Within r2SCAN shifted to the HSE06 gap, Li₂NpSe₃ in #65 is found to have a refractive index n (λ → ∞) of 2.43, a clamped-ion dielectric permittivity ε(∞) of 5.91, a 589 nm refractive index of 2.76, a long-wavelength refractive-index anisotropy of 0.186, a Δn(589 nm) of 0.330 and a direct absorption onset at α = 1 μm⁻¹ of 1.97 eV.
Ti6Mo5Ni in Cmmm was studied in r2SCAN, where its electronic DOS at the Fermi energy equals 1.05 per eV per atom.
C₁₆H₁₆N₆O₈ in #5 was studied in r2SCAN+rVV10, where its minimum H–O interatomic distance equals 0.98 Å, its minimum H–N interatomic distance equals 1.03 Å, its minimum C–H interatomic distance equals 1.08 Å, its minimum O–N interatomic distance equals 1.23 Å and its minimum C–N interatomic distance equals 1.33 Å.
Within r2SCAN+rVV10, In(NH₃)₂F₃ in #12 is found to have an effective mass of electrons of 0.49 m_e.
Within r2SCAN+rVV10 shifted to the HSE06 gap, MnSb4Se7 in Cm is found to have a refractive index n (λ → ∞) of 4.08, a clamped-ion dielectric permittivity ε(∞) of 16.7, a 589 nm refractive index of 4.58, a long-wavelength refractive-index anisotropy of 0.935, a Δn(589 nm) of 0.717 and a direct absorption onset at α = 1 μm⁻¹ of 0.97 eV.
Ni6Zn5Al in P2/m was studied in r2SCAN, where its mean Ni Bader volume equals 12.8 Å^3, its mean Zn Bader volume equals 11.2 Å^3 and its mean Al Bader volume equals 5.9 Å^3.
C16H12ClNO3 in P-1 was studied in r2SCAN+rVV10, where its hole effective mass at 8° from the b axis equals 8.7 m_e.
Within r2SCAN, WNi4Pd3 in I4/mmm is found to have an electric field gradient Vzz at W of 1.69 ×10²¹ V/m², a W-site field-gradient asymmetry parameter of 0.00, an electric field gradient Vzz at Ni of -2.68 ×10²¹ V/m², a Ni-site field-gradient asymmetry parameter of 0.84, an abs(CQ) for Ni of 10.5 MHz and a highest Ni NQR frequency of 5.84 MHz.
Ti₁₂ZnSn₃ in #47 was studied in r2SCAN, where its mean Ti Bader volume equals 14.5 Å^3, its mean Zn Bader volume equals 22.6 Å^3 and its mean Sn Bader volume equals 28.4 Å^3.
Ba₅In₄Te₄Se₇ in #44 was studied in r2SCAN, where its r2SCAN Eg w/o SOC equals 1.47 eV.
Within r2SCAN+rVV10, Ta₃WSe₂S₆ in #44 is found to have a minimum W–S interatomic distance of 2.43 Å, a minimum Ta–S interatomic distance of 2.45 Å and a minimum Ta–Se interatomic distance of 2.58 Å.
C₁₂H₁₅ClO₃S in #5 was studied in r2SCAN+rVV10 shifted to the HSE06 gap, where its direct absorption onset at α = 1 μm⁻¹ equals 4.70 eV, its calculated absorption onset energy minus bandgap equals 0.10 eV, its direct absorption onset at α = 10 μm⁻¹ equals 4.75 eV, its 589 nm absorption coefficient due to k-conserving transitions equals 0.00 per μm and its theoretical maximum power conversion efficiency of a 0.5 μm thick solar cell from direct absorption equals 0.0 %.